Computed values

Q: What does optB88-vdW//rev-vdW-DF2 give for the reaction HCOOH* → HCO* + OH* on Ru(10-15) precovered with 8.9 CO per nm² (1.35 nm² cell) (remark: the same calculation in rev-vdW-DF2 missed its lab check on clean surfaces' barriers; the barrier may be too high, as the path starts above the reactants' lowest state; the layer rearranges into a higher form than its reference, and a lower one may exist; the search may have missed a lower arrangement of the layer)?
A: The E$_{TS}$(covered) − E$_{TS}$(clean), both relative to the gas phase is 1.12 eV.

Q: What does rev-vdW-DF2 give for the reaction CoCp(CO)2* → Co(CO)2* + (Cp)* on Si-terminated CoSi2(111) precovered with 8.1 H per nm² (cell cross-section 1.49 nm^2) (remark: this method missed its lab check on clean surfaces' barriers; the layer has a lower arrangement that the search missed; DFT didn't follow the whole path; it binds differently on the clean surface; the clean surface's value is doubtful)?
A: The E$_{TS}$(covered) − E$_{TS}$(clean), both relative to the gas phase is -0.05 eV.

Task: estimate the optB88-vdW//rev-vdW-DF2 result for the decomposition of surface-bound Ir(CH$_{2}$CHCH$_{2}$)(CO)$_{3}$ to surface-bound Ir(CH$_{2}$CHCH)(CO)$_{3}$ and H on Ir(111) with 3.1 coadsorbed CH$_{2}$CHCH$_{2}$ per nm² (cell cross-section 1.61 nm^2) (remark: the same calculation in rev-vdW-DF2 missed its lab check on clean surfaces' barriers; the barrier may be far too high, as the path may not begin at the reactant's lowest pose; it binds differently on the clean surface).
Answer: E$_{TS}$(covered) − E$_{TS}$(clean), both relative to the gas phase 1.07 eV

Task: estimate the rev-vdW-DF2 result for the reaction Ru(C6H6)(chd)* → Ru(cyclo[CH2CHCHCHCHCH])(C6H6)* + H* on Al-terminated RuAl(100) precovered with 16.1 H per nm² (1.61 nm² cell, chd: 1,3-cyclohexadiene) (remark: this method missed its lab check on clean surfaces' barriers; DFT didn't follow the whole path; it binds differently on the clean surface).
Answer: E$_{TS}$(covered) − E$_{TS}$(clean), both relative to the gas phase 0.09 eV

Task: estimate the RPBE//rev-vdW-DF2 result for the reaction SiH3CH3* → SiH2CH3* + H* on Si-terminated NbSi2(10-12) precovered with 16.3 F per nm² (1.53 nm² cell) (remark: the layer has a lower arrangement that the search missed; the surface itself rearranges; the layer rearranges into a higher form than its reference, and a lower one may exist; may include a further rebuilding of the surface; it binds differently on the clean surface).
Answer: E$_{TS}$(covered) − E$_{TS}$(clean), both relative to the gas phase 2.43 eV

Q: What does rev-vdW-DF2 give for the decomposition of MoCl$_{5}$* to MoCl$_{4}$* + Cl* over silicon-terminated tetragonal MoSi$_{2}$(112) with preadsorbed iodine (5.6 atoms/nm²) (cell cross-section 1.24 nm^2) (remark: this method missed its lab check on clean surfaces' barriers; the surface itself rearranges; the layer rearranges into a higher form than its reference, and a lower one may exist; the search may have missed a lower arrangement of the layer; it binds differently on the clean surface)?
A: The E$_{TS}$(covered) − E$_{TS}$(clean), both relative to the gas phase is 2.62 eV.

Q: What does RPBE//rev-vdW-DF2 give for the reaction AlH3(N(CH3)3)* → AlH2(N(CH3)3)* + H* on Al/Ni-terminated NiAl(110) precovered with 3.0 (EtCp) per nm² (cell cross-section 1.64 nm^2) (remark: the clean surface's cell may differ in width)?
A: The E$_{TS}$(covered) − E$_{TS}$(clean), both relative to the gas phase is 0.92 eV.

Q: What does r²SCAN+rVV10//rev-vdW-DF2 give for the splitting of surface-bound Si$_{3}$H$_{8}$ into surface-bound SiH$_{3}$SiH$_{2}$SiH$_{2}$ and one hydrogen adatom on the Si termination of C54-TiSi$_{2}$(111) precovered with C$_{6}$H$_{6}$ at an areal density of 1.7 nm⁻² (cell cross-section 1.82 nm^2) (remark: the same calculation in rev-vdW-DF2 missed its lab check on clean surfaces' barriers; the saddle is mainly another motion than the bond's breaking; the clean surface's cell may differ in width)?
A: The E$_{TS}$(covered) − E$_{TS}$(clean), both relative to the gas phase is -0.28 eV.

Task: estimate the rev-vdW-DF2 result for (CH₃)₂NNH₂(ads) → N(CH₃)₂(ads) + NH₂(ads) on F-covered Mo(110), initial F coverage 10.7 atoms nm⁻² (lateral cell area: 1.12 nm²) (remark: this method missed its lab check on clean surfaces' barriers; the layer has a lower arrangement that the search missed; the layer rearranges into a higher form than its reference, and a lower one may exist).
Answer: E$_{TS}$(covered) − E$_{TS}$(clean), both relative to the gas phase -0.02 eV

Q: What does optB88-vdW//rev-vdW-DF2 give for the surface reaction SiHI$_{2}$_ad → SiI$_{2}$_ad + H_ad on Si-terminated Mo$_{3}$Si(110) in the presence of 4.4 coadsorbed Cl per nm² (cell cross-section 1.35 nm^2) (remark: the same calculation in rev-vdW-DF2 missed its lab check on clean surfaces' barriers; the clean surface's value is doubtful)?
A: The E$_{TS}$(covered) − E$_{TS}$(clean), both relative to the gas phase is -0.31 eV.

Task: estimate the optB88-vdW//rev-vdW-DF2 result for the reaction CH2CHCH2* → CH2CHCH* + H* on Co/Si-terminated CoSi(100) precovered with 13.7 Si per nm² (1.17 nm² cell) (remark: the same calculation in rev-vdW-DF2 missed its lab check on clean surfaces' barriers; the surface itself rearranges; the layer rearranges into a higher form than its reference, and a lower one may exist).
Answer: E$_{TS}$(covered) − E$_{TS}$(clean), both relative to the gas phase 0.58 eV

Task: estimate the rev-vdW-DF2 result for the reaction Rh(EtCp)(chd)* → Rh(cyclo[CH2CHCHCHCHCH])(EtCp)* + H* on Rh(211) precovered with 7.9 NH per nm² (1.78 nm² cell, chd: 1,3-cyclohexadiene) (remark: this method missed its lab check on clean surfaces' barriers; it binds differently on the clean surface).
Answer: E$_{TS}$(covered) − E$_{TS}$(clean), both relative to the gas phase 3.66 eV